With r2SCAN with semicore states, we obtain for an O atom (bonded to 3 In and 1 Zn at 2.02 to 2.61 Å) in non-crystalline In–Ga–Zn oxide with [In]:[Ga]:[Zn] = 3:1:1 (defect-free, melt-quenched sample 4) (remark: such values missed their lab check; a learned potential made the glass) a quadrupole coupling C_Q of ¹⁷O of 3.15 MHz.

Calculations on an O atom (bonded to 2 In and 3 Zn at 1.98 to 2.32 Å) in amorphous InGaZnO4 of low density (5.53 g/cm³) (defect-free, quenched sample 4) with HSE06 on r2SCAN geometries (remark: such values missed their lab check; a learned potential made the glass) yield a quadrupole coupling C_Q of ¹⁷O of -1.61 MHz.

Calculations on an O atom (bonded to 2 In and 1 Ga at 1.78 to 2.14 Å) in amorphous oxide of In and Ga in the atomic ratio 3:1 (defect-free, melt-quenched sample 3) with HSE06 on r2SCAN geometries (remark: such values missed their lab check; a learned potential made the glass) yield a quadrupole coupling C_Q of ¹⁷O of 4.81 MHz.

With HSE06 on r2SCAN geometries, we obtain for an O atom (bonded to 2 In and 1 Ga; to 3 In and 1 Ga without the defect; 2.12 Å from the defect) at an O vacancy (charge +2; the missing O was bonded to 2 In and 1 Ga; nearest metals In at 2.1 Å, In at 2.7 Å, Ga at 3.0 Å, Ga at 3.1 Å and Ga at 3.2 Å) in amorphous In-Ga oxide (In:Ga = 1:1) (remark: such values missed their lab check; a learned potential made the glass; includes a lasting rearrangement of the glass) a quadrupole coupling C_Q of ¹⁷O of 4.98 MHz.

With HSE06 on r2SCAN geometries, we obtain for an O atom (bonded to 3 In and 1 Zn; 2.67 Å from the defect) at an O vacancy holding one H (charge -1; as H on metal; the missing O was bonded to 1 In, 1 Ga and 2 Zn; nearest metals In at 1.4 Å, In at 2.1 Å, In at 2.1 Å, Zn at 3.0 Å and Ga at 3.4 Å) in non-crystalline In–Ga–Zn oxide with [In]:[Ga]:[Zn] = 4:2:3 (remark: such values missed their lab check; a learned potential made the glass; metals trap two of the electrons, and in HSE06 such forms are almost never as stable as charge +1) a quadrupole coupling C_Q of ¹⁷O of 3.10 MHz.

Calculations on an O atom (bonded to 3 In and 1 Zn; 3.29 Å from the defect) at interstitial H (charge -1; as a hydroxyl; nearest metals Ga at 2.4 Å, In at 2.6 Å, In at 2.6 Å, In at 2.6 Å and In at 2.9 Å) in non-crystalline In–Ga–Zn oxide with [In]:[Ga]:[Zn] = 2:2:1 with HSE06 on r2SCAN geometries (remark: such values missed their lab check; a learned potential made the glass; it may ionize in a larger cell; metals trap two of the electrons, and in HSE06 such forms are almost never as stable as charge +1) yield a quadrupole coupling C_Q of ¹⁷O of 2.59 MHz.

Calculations on an O atom (bonded to 1 In, 1 Ga and 1 Zn; 1.72 Å from the defect) at interstitial H (charge -1; as a hydroxyl; nearest metals Zn at 2.4 Å, Zn at 2.6 Å, Zn at 2.6 Å, Ga at 2.7 Å and In at 2.7 Å) in amorphous In-Ga-Zn oxide (In:Ga:Zn = 1:1:4) with r²SCAN (remark: such values missed their lab check; a learned potential made the glass; the structure isn't a minimum in HSE06; it may ionize in a larger cell; metals trap two of the electrons, and in HSE06 such forms are almost never as stable as charge +1) yield a quadrupole coupling C_Q of ¹⁷O of 4.46 MHz and a field-gradient asymmetry η of 0.85.

Calculations on an O atom (bonded to 1 Ga and 2 Zn; 2.92 Å from the defect) at an O vacancy holding one H (charge -1; as H on metal; the missing O was bonded to 4 Zn; nearest metals Zn at 1.4 Å, Zn at 1.6 Å, Zn at 1.8 Å, Zn at 2.2 Å and Zn at 3.6 Å) in amorphous oxide of Ga and Zn in the atomic ratio 1:5 with r²SCAN (remark: such values missed their lab check; a learned potential made the glass; metals trap two of the electrons, and in HSE06 such forms are almost never as stable as charge +1; the sign means little, as η is near 1) yield a quadrupole coupling C_Q of ¹⁷O of -4.77 MHz and a field-gradient asymmetry η of 0.94.

With HSE06 on r2SCAN geometries, we obtain for an O atom (bonded to 4 In; 2.98 Å from the defect) at interstitial H (charge -1; as H on metal; nearest metals In at 1.9 Å, In at 2.0 Å, In at 2.4 Å, Ga at 2.7 Å and Ga at 3.2 Å) in amorphous oxide of In and Ga in the atomic ratio 2:1 (remark: such values missed their lab check; a learned potential made the glass; usually not the lowest form at this charge) a quadrupole coupling C_Q of ¹⁷O of 3.04 MHz.

With HSE06 on r2SCAN geometries, we obtain for an O atom (bonded to 1 In and 3 Zn; to 1 In and 4 Zn without the defect; 3.95 Å from the defect) at interstitial H (charge +1; as a hydroxyl; nearest metals Zn at 2.4 Å, In at 2.5 Å, Zn at 2.6 Å, In at 2.7 Å and Zn at 2.7 Å) in amorphous In-Zn oxide (In:Zn = 1:1) (remark: such values missed their lab check; a learned potential made the glass; includes a lasting rearrangement of the glass) a quadrupole coupling C_Q of ¹⁷O of 1.24 MHz.

Calculations on an O atom (bonded to 2 In and 2 Zn; 3.03 Å from the defect) at an O vacancy holding one H (charge +1; as H on metal; the missing O was bonded to 3 In; nearest metals In at 2.1 Å, In at 2.2 Å, In at 2.9 Å, In at 3.5 Å and Zn at 3.6 Å) in amorphous oxide of In and Zn in the atomic ratio 1:5 with LAK on r2SCAN geometries (remark: such values missed their lab check; a learned potential made the glass) yield a quadrupole coupling C_Q of ¹⁷O of 0.70 MHz.

Calculations on an O atom (bonded to 2 In and 2 Zn; 3.76 Å from the defect) at an O vacancy holding one H (charge +1; as H on metal; the missing O was bonded to 2 In and 2 Zn; nearest metals Zn at 1.9 Å, In at 2.0 Å, In at 2.2 Å, Zn at 2.4 Å and Zn at 3.0 Å) in non-crystalline In–Ga–Zn oxide with [In]:[Ga]:[Zn] = 5:1:6 with r²SCAN (remark: such values missed their lab check; a learned potential made the glass; the sign means little, as η is near 1) yield a quadrupole coupling C_Q of ¹⁷O of 2.65 MHz and a field-gradient asymmetry η of 0.96.

Calculations on an O atom (bonded to 1 In, 1 Ga and 2 Zn; 2.76 Å from the defect) at an O vacancy (charge 0; the missing O was bonded to 2 In and 1 Ga; nearest metals Ga at 1.6 Å, In at 1.9 Å, In at 2.6 Å, Zn at 2.7 Å and Zn at 2.9 Å) in non-crystalline In–Ga–Zn oxide with [In]:[Ga]:[Zn] = 2:1:1 with LAK on r2SCAN geometries (remark: such values missed their lab check; a learned potential made the glass) yield a quadrupole coupling C_Q of ¹⁷O of -1.46 MHz.

Calculations on an O atom (bonded to 2 In and 1 Ga; 3.80 Å from the defect) at interstitial H (charge -1; as a hydroxyl; nearest metals Zn at 2.5 Å, Ga at 2.5 Å, In at 2.7 Å, In at 2.8 Å and Ga at 3.0 Å) in non-crystalline In–Ga–Zn oxide with [In]:[Ga]:[Zn] = 3:2:1 with r²SCAN (remark: such values missed their lab check; a learned potential made the glass; metals trap two of the electrons, and in HSE06 such forms are almost never as stable as charge +1) yield a quadrupole coupling C_Q of ¹⁷O of 5.27 MHz and a field-gradient asymmetry η of 0.39.

With HSE06 on r2SCAN geometries, we obtain for an O atom (bonded to 2 In and 2 Zn at 1.97 to 2.15 Å) in non-crystalline In–Ga–Zn oxide with [In]:[Ga]:[Zn] = 3:1:2 (defect-free, melt-quenched sample 6) (remark: such values missed their lab check; a learned potential made the glass) a quadrupole coupling C_Q of ¹⁷O of 1.33 MHz.

Calculations on an O atom (bonded to 3 In and 1 Ga; 2.59 Å from the defect) at an O vacancy holding one H (charge -1; as H on metal; the missing O was bonded to 1 In, 2 Ga and 1 Zn; nearest metals Ga at 1.8 Å, In at 2.0 Å, In at 2.2 Å, Zn at 2.5 Å and In at 3.2 Å) in non-crystalline In–Ga–Zn oxide with [In]:[Ga]:[Zn] = 1:2:1 with HSE06 on r2SCAN geometries (remark: such values missed their lab check; a learned potential made the glass; the structure isn't a minimum in HSE06; metals trap two of the electrons, and in HSE06 such forms are almost never as stable as charge +1) yield a quadrupole coupling C_Q of ¹⁷O of 1.61 MHz.